C15 ZrMn2 by PBEsol (remark: doubtful) → net moment 0.46 μB per atom
MoS3 (Imma) by PET-OMAD-S (machine-learned potential) → volume 18.5 Å³ per atom
Al5PAs4 (R-3m), +3.6% uniaxial strain along [0001] by r2SCAN+D3(BJ) → density of states within about 0.2 eV of the Fermi level 0.306 states/eV per atom
ScAlCl6, nanosheet, in-plane strain: +1.5%, biaxial by LDA → ionization potential 8.27 eV
TiV4Nb (F-43m) by HSE06 → energy of formation 0.02 eV per atom
Ca2Ti2SnO8 (C2/m), uniaxial [001] strain of +1.5% by DD-RSH-CAM → calculated smallest direct gap 6.576 eV
double perovskite Sr2AlTaO6 (Fm-3m), uniaxial [110] strain of -1% by TASK → onset of strong absorption (10 per μm) 5.449 eV, reflectance at 589 nm 10.45 %, refractive index at 589 nm 1.956, extinction coefficient at 589 nm 0.000, refractive index at 193 nm 2.079, extinction coefficient at 193 nm 1.474
SrWO4 (P2/c), uniaxial [001] strain of +3% by HSE06 → calculated band gap 4.65 eV
YB2C (Pmma) by PBEsol → calculated band gap 0.00 eV
Hf3AuN (Pm-3m), -2% biaxial strain in the (110) plane by rVV10 → volume 17.1 Å³ per atom
Ba2PtPdPb4 (Amm2) by r2SCAN+rVV10 (remark: doubtful: it includes the strain energy of another functional's geometry) → energy of formation -0.66 eV per atom
PbSi4C3Ge2 (Imm2) by GFN1-xTB (tight binding) → density of states within about 0.2 eV of the Fermi level 0.177 states/eV per atom